K2TaBr6 [Fm-3m] by LAK -> near-Fermi-level density of states (DOS, window half-width ≈ 0.2 eV) 0.980 states/eV per atom
CoPtNi2Si5 [P3m1] by OFR2 -> near-Fermi-level density of states (DOS, window half-width ≈ 0.2 eV) 0.383 states/eV per atom
L12 ErPt3 by HSE06 (remark: doubtful) -> near-Fermi-level density of states (DOS, window half-width ≈ 0.2 eV) 0.482 states/eV per atom
aluminum diboride (AlB2) [P6/mmm], +3% strain along the [11-20] axis, no transverse cell relaxation by r2SCAN+rVV10 -> near-Fermi-level density of states (DOS, window half-width ≈ 0.2 eV) 0.115 states/eV per atom, E(ε) − E(0) 14.01 meV per atom, uniaxial normal stress (compression negative) 17.01 GPa
AgZnIn2 [R-3m], +2.4% (0001) biaxial strain, out-of-plane dimension fixed by HSE06 (remark: doubtful: the k-mesh, or the interpolation on it, may be too coarse) -> near-Fermi-level density of states (DOS, window half-width ≈ 0.2 eV) 0.288 states/eV per atom, average electron speed at the Fermi level 10.49 10⁵ m/s
Nb5Mn [Cmmm] by LDA -> near-Fermi-level density of states (DOS, window half-width ≈ 0.2 eV) 0.981 states/eV per atom
LaPdSi2 [Cmcm], biaxially strained by +2.25% in the (001) plane by PBEsol -> near-Fermi-level density of states (DOS, window half-width ≈ 0.2 eV) 0.431 states/eV per atom, E(ε) − E(0) 10.49 meV per atom, avg. in-plane stress (+ = tension) 3.810 GPa
CaYSeS [R3m] by MS2 -> near-Fermi-level density of states (DOS, window half-width ≈ 0.2 eV) 0.348 states/eV per atom, average electron speed at the Fermi level 6.243 10⁵ m/s
SnSi4C3Ge2 [Imm2] by GFN1-xTB (tight binding) -> near-Fermi-level density of states (DOS, window half-width ≈ 0.2 eV) 0.153 states/eV per atom
Y4AuAsSe2 [P2/m] by r2SCAN -> near-Fermi-level density of states (DOS, window half-width ≈ 0.2 eV) 0.534 states/eV per atom
Mo2ZnC [R-3m] by r2SCAN+SOC -> near-Fermi-level density of states (DOS, window half-width ≈ 0.2 eV) 0.692 states/eV per atom, average electron speed at the Fermi level 3.831 10⁵ m/s
TiAl7 [Fm-3m], +2% biaxial strain in the (001) plane by OFR2 -> near-Fermi-level density of states (DOS, window half-width ≈ 0.2 eV) 0.639 states/eV per atom, E(ε) − E(0) 5.673 meV per atom, avg. in-plane stress (+ = tension) 2.867 GPa
Mn4CuAgGa2 [Pm], in the V4CuAgGa2 lattice by PBEsol (remark: doubtful) -> near-Fermi-level density of states (DOS, window half-width ≈ 0.2 eV) 0.838 states/eV per atom, degree of spin polarisation around EF 8.76 %, maximum local spin moment 2.394 Bohr magnetons
molybdenum (Mo), -2.4% strain applied along the [001] axis by r2SCAN -> near-Fermi-level density of states (DOS, window half-width ≈ 0.2 eV) 0.575 states/eV per atom, average electron speed at the Fermi level 8.399 10⁵ m/s, E(ε) − E(0) 13.21 meV per atom, uniaxial normal stress (compression negative) -10.94 GPa
NiSiP2 [P-4m2], biaxially strained by +0.5% in the (001) plane by HSE06 -> near-Fermi-level density of states (DOS, window half-width ≈ 0.2 eV) 0.242 states/eV per atom, average electron speed at the Fermi level 7.743 10⁵ m/s
Pb5Ge2Sn3 [Imm2] by r2SCAN -> near-Fermi-level density of states (DOS, window half-width ≈ 0.2 eV) 0.191 states/eV per atom